DFT results

vdW-DF3-opt1 run on tetragonal SrAuZn3 (space group I4mm) (remark: doubtful: it includes the strain energy of another functional's geometry) finished: formation energy = -0.4 eV per atom
MACE-MPA-0 (machine-learned potential) run on CoNiCu3 (space group R3m) finished: formation energy = 0.1 eV per atom
DFT (LDA) run on orthorhombic Pb5S2SeTe2 (space group Imm2) (remark: doubtful: it includes the strain energy of another functional's geometry) finished: formation energy = -0.5 eV per atom
MACE-MPA-0 (machine-learned potential) run on SrPt2Ge (space group P63/mmc) finished: formation energy = -0.7 eV per atom
DFT (r2SCAN) run on hexagonal Zr4AuGaN2 (space group P-6m2) finished: formation energy = -1.2 eV per atom
r²SCAN+D4 run on orthorhombic In2Ga3P4As (space group Imm2) (remark: doubtful: it includes the strain energy of another functional's geometry) finished: formation energy = -0.4 eV per atom
DFT (r2SCAN) run on orthorhombic CdHg3S2SeTe (space group Amm2) finished: formation energy = -0.3 eV per atom
DFT (r2SCAN) run on Mg2NiPdO6 (space group R3) finished: formation energy = -1.7 eV per atom
DFT-PBEsol run on tetragonal BaRh2B2 (space group I4/mmm) finished: formation energy = -0.5 eV per atom
PET-OMat-S (machine-learned potential) run on monoclinic V2CdCl6 (space group C2/m) (remark: not the ground state; doubtful: it includes the strain energy of another functional's geometry) finished: formation energy = -1.3 eV per atom
MACE-MPA-0+D3(BJ) (machine-learned potential) run on Pt3Sn2SeS9 (space group Cm) finished: formation energy = -0.5 eV per atom
r²SCAN+D3(BJ) run on La6CSb2 (space group Fm-3m) finished: formation energy = -0.7 eV per atom